| compound | symmetry | system | theory | result |
|---|---|---|---|---|
| RhCs$_{3}$ClF$_{5}$ | Cm | on the lattice of Rb3RhClF5 | hybrid DFT (HSE06) | mean NN distance 2.283 angstrom; average distance from the Cs site to the atoms in its nearest-neighbour shell 2.945 angstrom |
| YbNaCs$_{2}$F$_{6}$ | Fm$\bar{3}$m | - | DFT-PBEsol | ν (Hill average) 0.270; v$_{L}$ (polycrystal) 3.486 km s⁻¹; transverse elastic wave velocity in the polycrystal 1.956 km s⁻¹; Debye temperature derived from elastic moduli 248.3 K |